Crystal; System; Functional; Remark; Stable charge state with the Fermi level at the VBM of monoclinic HfO2 [e]; Charge state of lowest formation energy, Fermi level at the CBM of monoclinic HfO2 [e]
an O vacancy with added H near the interface of monoclinic HfO2(001) on amorphous SiO2; 5.9 Å into the monoclinic HfO2 from interface 1; r²SCAN; "one site in one model; shallow levels aren't counted; the passivant doesn't stay bonded at the defect; includes a wider rearrangement of the stack; its depth differs with its charge"; 3; -1